Within PBEsol, Σ3 (112)[1-10] symmetric tilt grain-boundary diffusion of the substitutional Mg–vacancy pair, vacancy on Ru sites, in CsCl-type RuAl (remark: not checked against measurements) is found to have a segregation energy of the defect from the RuAl lattice interior (negative = trapped at the boundary) of -0.98 eV.